First-principles data

We ran r²SCAN+rVV10 on monoclinic Br3CsHg (C2/c, No. 15) and found that its avg. Bader vol. (Cs) is 41.1 Å3, its avg. Bader vol. (Hg) is 22.1 Å3 and its avg. Bader vol. (Br) is 38.7 Å3. When monoclinic K3LaTe6Th2 (C2/m, No. 12) is calculated with r²SCAN+rVV10, the avg. Bader vol. (K) is 22.0 Å3, the avg. Bader vol. (La) is 24.6 Å3, the avg. Bader vol. (Th) is 25.5 Å3 and the avg. Bader vol. (Te) is 49.5 Å3. We ran r2SCAN on K2Au (I4/mcm) and found that its avg. Bader vol. (K) is 30.5 Å3 and its avg. Bader vol. (Au) is 55.5 Å3. We ran r²SCAN+U+rVV10 on orthorhombic Cs2I5V (Fmm2, No. 42) and found that its avg. Bader vol. (Cs) is 40.6 Å3, its avg. Bader vol. (V) is 13.0 Å3 and its avg. Bader vol. (I) is 51.1 Å3. We ran r2SCAN on monoclinic Ag2Ca3Zn4 (C2/m, No. 12) and found that its avg. Bader vol. (Ca) is 14.7 Å3, its avg. Bader vol. (Ag) is 29.6 Å3 and its avg. Bader vol. (Zn) is 24.2 Å3. When monoclinic Al2CsO16P5 (Pc, No. 7) is calculated with r2SCAN, the avg. Bader vol. (Cs) is 36.0 Å3, the avg. Bader vol. (Al) is 3.2 Å3, the avg. Bader vol. (P) is 2.8 Å3 and the avg. Bader vol. (O) is 15.5 Å3. We ran r2SCAN on TmFe4B (P6/mmm) and found that its avg. Bader vol. (Tm) is 14.5 Å3, its avg. Bader vol. (Fe) is 13.2 Å3 and its avg. Bader vol. (B) is 9.6 Å3. When YMg14Al (Amm2) is calculated with r2SCAN, the avg. Bader vol. (Y) is 21.6 Å3, the avg. Bader vol. (Mg) is 19.5 Å3 and the avg. Bader vol. (Al) is 50.1 Å3. We ran r2SCAN on K3PrPm2O6 (C2/m) and found that its avg. Bader vol. (K) is 19.5 Å3, its avg. Bader vol. (Pr) is 17.9 Å3, its avg. Bader vol. (Pm) is 16.6 Å3 and its avg. Bader vol. (O) is 17.0 Å3. We ran r2SCAN on monoclinic MgPt3Si (Cm, No. 8) and found that its avg. Bader vol. (Mg) is 6.1 Å3, its avg. Bader vol. (Pt) is 23.0 Å3 and its avg. Bader vol. (Si) is 8.2 Å3. When orthorhombic Co3Pd5 (Cmmm, No. 65) is calculated with r2SCAN, the avg. Bader vol. (Co) is 11.1 Å3 and the avg. Bader vol. (Pd) is 15.3 Å3. We ran r2SCAN on tetragonal Au7GeSr2 (P-4m2, No. 115) and found that its avg. Bader vol. (Sr) is 18.7 Å3, its avg. Bader vol. (Au) is 24.0 Å3 and its avg. Bader vol. (Ge) is 19.1 Å3. When UPtAl (P-62m) is calculated with r2SCAN, the avg. Bader vol. (U) is 20.5 Å3, the avg. Bader vol. (Pt) is 29.2 Å3 and the avg. Bader vol. (Al) is 10.0 Å3. We ran r2SCAN on orthorhombic Ag3Ni2Y2 (Cmmm, No. 65) and found that its avg. Bader vol. (Y) is 15.2 Å3, its avg. Bader vol. (Ni) is 18.1 Å3 and its avg. Bader vol. (Ag) is 21.8 Å3. When rhombohedral H6Rb4Ru (R-3c, No. 167) is calculated with r2SCAN, the avg. Bader vol. (Rb) is 30.7 Å3, the avg. Bader vol. (Ru) is 18.5 Å3 and the avg. Bader vol. (H) is 12.4 Å3. When hexagonal Ge3Rh6SiSr (P-6m2, No. 187) is calculated with r2SCAN, the avg. Bader vol. (Sr) is 16.3 Å3, the avg. Bader vol. (Rh) is 16.8 Å3, the avg. Bader vol. (Ge) is 14.4 Å3 and the avg. Bader vol. (Si) is 9.4 Å3. We ran r2SCAN on monoclinic BaMnS6Si2 (C2/c, No. 15) and found that its avg. Bader vol. (Ba) is 25.8 Å3, its avg. Bader vol. (Mn) is 12.3 Å3, its avg. Bader vol. (Si) is 6.0 Å3 and its avg. Bader vol. (S) is 29.5 Å3. When cubic germanium telluride (Fm-3m, No. 225) is calculated with r²SCAN+rVV10, the avg. Bader vol. (Ge) is 20.1 Å3 and the avg. Bader vol. (Te) is 32.4 Å3. When triclinic Rh2Zr13 (P-1, No. 2) is calculated with r2SCAN, the avg. Bader vol. (Zr) is 21.0 Å3 and the avg. Bader vol. (Rh) is 26.7 Å3. When monoclinic Cu2Mn2Pd3 (C2/m, No. 12) is calculated with r2SCAN, the avg. Bader vol. (Mn) is 11.1 Å3, the avg. Bader vol. (Pd) is 16.9 Å3 and the avg. Bader vol. (Cu) is 12.2 Å3. When monoclinic CaF5Pt (C2/c, No. 15) is calculated with r2SCAN, the avg. Bader vol. (Ca) is 12.2 Å3, the avg. Bader vol. (Pt) is 15.2 Å3 and the avg. Bader vol. (F) is 16.1 Å3. We ran r2SCAN on tetragonal InPd6Y (P4/mmm, No. 123) and found that its avg. Bader vol. (Y) is 13.1 Å3, its avg. Bader vol. (Pd) is 17.5 Å3 and its avg. Bader vol. (In) is 14.8 Å3. When monoclinic CuIP4 (P21, No. 4) is calculated with r2SCAN, the avg. Bader vol. (Cu) is 15.8 Å3, the avg. Bader vol. (P) is 20.3 Å3 and the avg. Bader vol. (I) is 43.7 Å3. When tetragonal CuRh2Ti (P4/mmm, No. 123) is calculated with r2SCAN, the avg. Bader vol. (Ti) is 9.0 Å3, the avg. Bader vol. (Rh) is 16.6 Å3 and the avg. Bader vol. (Cu) is 11.5 Å3.